With DFT (r2SCAN), we obtain for YBiRu2O7 (Imma) a bulk modulus of 188 GPa.